DFT results

Ga$_{5}$PAs$_{3}$Sb in R3m, no. 160, (11-20) surface, 8.1 Å film
functional: PET-OMat-S (machine-learned potential)
E$_{surf}$: 0.49 J/m^2

Mg-Pt-Pd compound Mg$_{3}$PtPd$_{2}$ in P4/mmm, no. 123, (110) surface, 12.7 Å film
functional: MS-B86bl
remark: doubtful: it includes the strain energy of another functional's geometry
E$_{surf}$: 1.35 J/m^2

Cs2AgF4 in I4/mmm, (100) surface, 11.1 Å film
functional: optPBE-vdW
remark: doubtful: it includes the strain energy of another functional's geometry
E$_{surf}$: 0.35 J/m^2

V-Co compound V$_{7}$Co in I4/mmm, no. 139, (100) surface, 10.3 Å film
functional: LDA
remark: doubtful: it includes the strain energy of another functional's geometry
E$_{surf}$: 3.01 J/m^2

Pt-Cu compound Pt$_{3}$Cu$_{7}$ in C2/m, no. 12, (010) surface, 3.7 Å film
functional: r²SCAN
E$_{surf}$: 1.84 J/m^2

Ir2RhAl8 in Immm, (001) surface, 11.4 Å film
functional: PBEsol
E$_{surf}$: 1.84 J/m^2

HgZn$_{2}$O$_{3}$ (mercury zinc oxide) in Fdd2, no. 43, (010) surface, 10.2 Å film
functional: BEEF-vdW
remark: doubtful: it includes the strain energy of another functional's geometry
E$_{surf}$: 0.65 J/m^2

β-Ni$_{4}$Mo, (101) surface, 8.9 Å film
functional: PBEsol
E$_{surf}$: 3.12 J/m^2

ScCoGe (scandium cobalt germanide) in P-62m, no. 189, (10-10) surface, 16.5 Å film
functional: PBEsol
E$_{surf}$: 2.20 J/m^2

Fe-Co-Pd compound Fe$_{3}$Co$_{2}$Pd in P4/mmm, no. 123, (101) surface, 10.4 Å film
functional: EAM (force field)
E$_{surf}$: 1.90 J/m^2

MgSc2Zn in P4mm, (110) surface, 8.9 Å film
functional: HSE06
remark: doubtful: it includes the strain energy of another functional's geometry
E$_{surf}$: 1.06 J/m^2

Nb-Pd compound Nb$_{2}$Pd in Fmmm, no. 69, (100) surface, 7.2 Å film
functional: r²SCAN
E$_{surf}$: 2.43 J/m^2